{"formula": "amorphous HfO2 with 6.7 OH per 100 Å² of surface", "case": "reaction C4H12NOSi* + H2O → C4H13NOSi + OH* at a full inhibitor layer of bis(dimethylamino)dimethylsilane (bound by SiMe2(NMe2)2 + H* → SiC4H12N* + C2H7N; 1.7 per nm²), surface cell area 1.19 nm²", "xc": "r2SCAN+rVV10", "remark": "one patch of a glass that a learned potential made", "Bader charge of the reacting Hf atom at the transition state [e]": 2.75, "Bader charge of the reacting H atom at the transition state [e]": 0.63}